| Crystal | Symmetry | System | Functional | Remark | Result |
|---|---|---|---|---|---|
| LaPdZnGe2 | I-4m2 | - | AM05 | - | enthalpy of formation -0.76 eV/atom |
| TaIrGe | P-6m2 | with the lattice vectors of HfIrGe | DFT-HSE06 | - | electronic density of states near the Fermi level (within about 0.2 eV) 0.158 states/eV per atom; ⟨v_F⟩ 4.519 10⁵ m/s |
| YPdCu4 | R3m | with the lattice vectors of YPdAu4 | DFT-PBEsol | - | electronic density of states near the Fermi level (within about 0.2 eV) 0.539 states/eV per atom |
| Cu2Ga2Ge | P-3m1 | - | HISS | - | electronic density of states near the Fermi level (within about 0.2 eV) 0.269 states/eV per atom |
| MgZn2S3 | P3m1 | (0001) plane strained biaxially by +1% | optPBE-vdW | - | calculated band gap 2.15 eV |
| Cu3TaS3Te | R3m | - | DFT-HSE06 | without LO-TO splitting | maximum zone-center phonon frequency (no LO-TO splitting) 427 cm⁻¹ |
| HfPt2S2Se4 | Cm | - | rVV10 | - | bulk modulus 41 GPa |
| HfLiZn | P-6m2 | - | DFT (LDA) | - | electronic density of states near the Fermi level (within about 0.2 eV) 0.599 states/eV per atom; ⟨v_F⟩ 3.391 10⁵ m/s |